Calculated properties

* WNbP2Cl2 in #187, lattice parameters set to WCrP2Cl2 values: rev-vdW-DF2 density of states within about 0.2 eV of the Fermi level 0.516 states/eV per atom
* SbWAs3 in #167: TPSS calculated band gap 0.00 eV
* PbHfCl6 in #51: DFT (LDA) volume 24.8 Å³ per atom
* MgZnO2 in #8: DFT (PBEsol) volume 11.8 Å³ per atom
* Hf3W3C5 in #8, +1% equibiaxial strain in (001): r2SCAN+SOC density of states within about 0.4 eV of the Fermi level 0.354 states/eV per atom
* CoPdGeSi in #25: DFT (PBE) energy of formation -0.28 eV per atom
* TiV2As in #140: DFT (PBE) net moment 0.00 μB per atom
* In5AlP6 in Pm: DFT (PBE) mean electron mass 0.07 electron masses